DFT results

BaMgSe2 in P63/mmc, No. 194 | HSE12+SOC | single-crystal elastic constant C13: 29.42 GPa | single-crystal elastic constant C33: 101.7 GPa | single-crystal elastic constant C44: 26.56 GPa | Poisson's ratio (Voigt–Reuss–Hill average): 0.293 | longitudinal sound velocity vl (polycrystalline): 4.071 km s⁻¹ | S-wave velocity of the polycrystalline material: 2.203 km s⁻¹
In3Al2P5 in I-4m2 | PBEsol | single-crystal elastic constant C13: 58.32 GPa | single-crystal elastic constant C33: 104.3 GPa | single-crystal elastic constant C44: 47.96 GPa | Poisson's ratio (Voigt–Reuss–Hill average): 0.288 | empirically predicted hardness HV: 5.543 GPa | longitudinal sound velocity vl (polycrystalline): 5.594 km s⁻¹
In3Al4P7 in R3m, No. 160 | PBEsol | single-crystal elastic constant C13: 43.23 GPa | single-crystal elastic constant C33: 147.6 GPa | single-crystal elastic constant C44: 34.05 GPa | Poisson's ratio (Voigt–Reuss–Hill average): 0.285 | empirically predicted hardness HV: 5.869 GPa | longitudinal sound velocity vl (polycrystalline): 6.046 km s⁻¹
HfTiAu2 in P4mm | PBEsol | single-crystal elastic constant C13: 128.3 GPa | single-crystal elastic constant C33: 229.8 GPa | single-crystal elastic constant C44: 95.51 GPa | free-carrier plasma energy averaged over all directions: 4.029 eV | ωp (basal plane): 4.306 eV | intraband plasma energy for polarisation parallel to the c axis: 3.410 eV
HfTeHBr in R3m, No. 160 | rev-vdW-DF2 | single-crystal elastic constant C13: 9.64 GPa | single-crystal elastic constant C33: 43.70 GPa | single-crystal elastic constant C44: 9.78 GPa | Poisson's ratio (Voigt–Reuss–Hill average): 0.251
Sc2Y in I4/mmm, No. 139 | r2SCAN | single-crystal elastic constant C13: 45.43 GPa | single-crystal elastic constant C33: 48.27 GPa | single-crystal elastic constant C44: 29.37 GPa | Poisson's ratio (Voigt–Reuss–Hill average): 0.382 | longitudinal sound velocity vl (polycrystalline): 4.147 km s⁻¹ | S-wave velocity of the polycrystalline material: 1.812 km s⁻¹
Cs5H4F in R-3m, No. 166 | PBEsol | single-crystal elastic constant C13: 8.24 GPa | single-crystal elastic constant C33: 20.24 GPa | single-crystal elastic constant C44: 10.62 GPa | Poisson's ratio (Voigt–Reuss–Hill average): 0.230 | longitudinal sound velocity vl (polycrystalline): 2.438 km s⁻¹ | S-wave velocity of the polycrystalline material: 1.444 km s⁻¹
MgCd3STe3 in P3m1, No. 156 | PBEsol | single-crystal elastic constant C13: 29.52 GPa | single-crystal elastic constant C33: 69.37 GPa | single-crystal elastic constant C44: 11.77 GPa | Poisson's ratio (Voigt–Reuss–Hill average): 0.352 | longitudinal sound velocity vl (polycrystalline): 3.435 km s⁻¹ | S-wave velocity of the polycrystalline material: 1.640 km s⁻¹
CuAl2AsSe2 in I-4m2, No. 119 | LDA | single-crystal elastic constant C13: 63.77 GPa | single-crystal elastic constant C33: 104.1 GPa | single-crystal elastic constant C44: 40.11 GPa | Poisson's ratio (Voigt–Reuss–Hill average): 0.322 | longitudinal sound velocity vl (polycrystalline): 5.168 km s⁻¹ | S-wave velocity of the polycrystalline material: 2.648 km s⁻¹
BeCd3Se4 in I-42m, No. 121 | PBEsol | single-crystal elastic constant C13: 49.00 GPa | single-crystal elastic constant C33: 74.17 GPa | single-crystal elastic constant C44: 28.68 GPa | Poisson's ratio (Voigt–Reuss–Hill average): 0.337 | longitudinal sound velocity vl (polycrystalline): 3.934 km s⁻¹ | S-wave velocity of the polycrystalline material: 1.950 km s⁻¹
SrPdO3 in P6322, No. 182 | PBEsol | single-crystal elastic constant C13: 66.61 GPa | single-crystal elastic constant C33: 264.6 GPa | single-crystal elastic constant C44: 47.39 GPa | Poisson's ratio (Voigt–Reuss–Hill average): 0.313 | longitudinal sound velocity vl (polycrystalline): 5.376 km s⁻¹ | S-wave velocity of the polycrystalline material: 2.804 km s⁻¹
BaMgCu2V2O8 in P-3, No. 147 | PBEsol | single-crystal elastic constant C13: 73.64 GPa | single-crystal elastic constant C33: 145.5 GPa | single-crystal elastic constant C44: 46.28 GPa | Poisson's ratio (Voigt–Reuss–Hill average): 0.328 | longitudinal sound velocity vl (polycrystalline): 5.803 km s⁻¹ | S-wave velocity of the polycrystalline material: 2.935 km s⁻¹
Y2WMo in P4mm | PBEsol | single-crystal elastic constant C13: 38.95 GPa | single-crystal elastic constant C33: 112.5 GPa | single-crystal elastic constant C44: 29.69 GPa | free-carrier plasma energy averaged over all directions: 4.126 eV | ωp (basal plane): 4.436 eV | intraband plasma energy for polarisation parallel to the c axis: 3.421 eV
Ir2CoAl3 in P4/mmm, No. 123 | HSE06 | single-crystal elastic constant C13: 138.9 GPa | single-crystal elastic constant C33: 250.7 GPa | single-crystal elastic constant C44: 139.1 GPa | largest local spin magnetic moment μ_spin: 1.264 μB | Poisson's ratio (Voigt–Reuss–Hill average): 0.243 | longitudinal sound velocity vl (polycrystalline): 5.707 km s⁻¹
MgInAlTe4 in I-4, No. 82 | PBEsol | single-crystal elastic constant C13: 23.10 GPa | single-crystal elastic constant C33: 38.30 GPa | single-crystal elastic constant C44: 20.93 GPa | Poisson's ratio (Voigt–Reuss–Hill average): 0.280 | longitudinal sound velocity vl (polycrystalline): 3.012 km s⁻¹ | S-wave velocity of the polycrystalline material: 1.664 km s⁻¹
Hf2PdIn in P4/mmm | PBEsol | single-crystal elastic constant C13: 110.5 GPa | single-crystal elastic constant C33: 182.7 GPa | single-crystal elastic constant C44: 72.66 GPa | free-carrier plasma energy averaged over all directions: 4.544 eV | ωp (basal plane): 4.496 eV | intraband plasma energy for polarisation parallel to the c axis: 4.638 eV